Q: What does anisotropic Eliashberg theory in PBEsol give for C5 Ti2 V3 (No. 166)?
A: The critical temperature within the anisotropic Migdal–Eliashberg formalism is 13.2 K.

Task: estimate the anisotropic Eliashberg theory in PBEsol result for N4 Sc1 Y1 Zr2 (No. 166).
Answer: critical temperature within the anisotropic Migdal–Eliashberg formalism 1.2 K

Task: estimate the anisotropic Eliashberg theory in PBEsol result for Hf2ZrTiN4 (R-3m).
Answer: critical temperature within the anisotropic Migdal–Eliashberg formalism 7.5 K